| compound | symmetry | case | theory | remark | result |
|---|---|---|---|---|---|
| YAsSe | Cmce | - | HSE06 | - | theoretical band gap 0.00 eV |
| orthorhombic Cr2SiB2 | Cmmm | spin-orbit: if heavy | r2SCAN | - | phonon-limited resistivity at 300 K along the best direction 9.22 μΩ cm; ratio of the highest to the lowest resistivity by direction 3.05; phonon-limited resistivity at 77 K by Ziman's formula in r2SCAN, with any correction for spin-orbit coupling 0.71 μΩ cm; rise of the phonon-limited resistivity with temperature at 300 K in r2SCAN, with any correction for spin-orbit coupling 0.481 % per K; Drude lifetime of the electrons at 300 K in r2SCAN, with any correction for spin-orbit coupling 32.4 fs; plasma energy in r2SCAN, with any correction for spin-orbit coupling 3.10 eV |
| La4BiSe3 | Pm-3m | - | r2SCAN+rVV10 | - | volume 30.4 Å³/atom |
| cubic In3BrCl3 | Pm-3m | (111) slab | r2SCAN+rVV10 | perhaps lowered by a distortion | surface energy 0.05 J/m2 |
| Co3PtBe4 | P4/mmm | - | r2SCAN | - | volume 9.3 Å³/atom |
| tetragonal Ag2CuVO4 | I-4 | - | r2SCAN+rVV10 | - | energy of formation -1.29 eV/atom |
| hcp Al | - | - | anisotropic Eliashberg theory in r2SCAN | - | superconducting temperature by anisotropic Eliashberg theory in r2SCAN, with any correction for spin-orbit coupling 0.8 K |
| tetragonal Ag2Hg2AsI2Br | P-4m2 | - | r2SCAN | - | energy of formation -0.25 eV/atom |
| monoclinic Cr2TiV2O10 | Pm | - | r2SCAN+U | - | net moment 0.00 μB/atom |
| triclinic Sr3Ag8TiNb3O13 | P-1 | (111) slab | r2SCAN+rVV10 | - | surface energy 1.24 J/m2 |
| orthorhombic RuBe3 | Pmma | (211) slab | r2SCAN | may be polar | surface energy 2.86 J/m2 |
| tetragonal MgZnBr4 | I41cd | - | r2SCAN | - | energy of formation -1.33 eV/atom |
| FeCo4Ni3 | R-3m | - | r2SCAN | - | energy of formation -0.03 eV/atom |
| monoclinic Sc4Se5S | C2/m | - | HSE06 | - | net moment 0.00 μB/atom |
| monoclinic Zn2BiSb3 | P21/c | (100) slab | r2SCAN | - | ionization energy 4.36 eV |
| orthorhombic BaMgHgSb2 | Pnma | - | HSE06+D3 | - | energy of formation -0.70 eV/atom |